Simulation summary

At the DFT (r2SCAN) level, RhPt in R-3m shows a softest optical mode frequency at q = 0 (negative if unstable) of 58.51 cm⁻¹.
At the PET-OMat-S (machine-learned potential) level, Ir4Fe in R-3m shows a mean atomic volume of 14.1 Å³/atom.
At the MS-PBEl level, Sc2SnN in R-3m shows an electronic DOS in a window of about ±0.2 eV centered on the Fermi energy of 0.290 states/eV per atom and a mean magnitude of the group velocity on the Fermi surface of 5.880 10⁵ m/s.
According to DFT-PBEsol, NaMgLaAg in F-43m has a B0 of 36 GPa.